Formula & Space group & Case & Method & Remark & Result \\
\hline
ordered Sn$_{0.75}$Ge$_{0.25}$S & R3 & - & r2SCANh & without LO-TO splitting & highest Γ-point phonon frequency 291 cm-1 \\
SrTaN$_{2}$ & R-3m & - & r2SCAN, for the best-conducting or the mean polarisation & - & photon energy at which the interband ε$_{2}$ reaches 1 for the best-conducting or the mean polarization 0.73 eV \\
stannite Ag$_{2}$ZnSiSe$_{4}$ & - & - & HSE06 & - & computed minimum direct band gap 1.48 eV \\
Au3TaTe4 & P-43m & (111) surface & r2SCAN+rVV10 & - & surface formation energy 0.52 J m⁻² \\